First-principles data

| Compound | System | Theory | Remark | Quadrupole coupling C_Q of ²H [MHz] | Field-gradient asymmetry η |
|---|---|---|---|---|---|
| a-InGaZnO4 (cooling rate 270 K/ps) | H atom (neighbours Ga at 1.67 Å (which has 5 O), Zn at 1.79 Å (3 O); nearest O at 2.52 and 2.63 Å) at an O vacancy holding one H (charge +1; as H on metal; the missing O was bonded to 1 In, 1 Ga and 2 Zn; nearest metals Ga at 1.9 Å, In at 2.2 Å, Zn at 2.3 Å, Zn at 2.5 Å and Zn at 3.6 Å) | LAK on r2SCAN geometries | such values missed their lab check, which had only other elements; a learned potential made the glass; includes a lasting rearrangement of the glass | 0.076 | 0.08 |